| compound | case | theory | remark | free-surface segregation energy from a substitutional site in bulk Al (negative if bound) (solute at its most stable site on either fracture surface) [eV] |
|---|---|---|---|---|
| Mg at the Σ5 (310)[001] symmetric tilt grain boundary in fcc Al | one solute atom per 1.01 nm² | r²SCAN | not checked against measurements | -0.39 |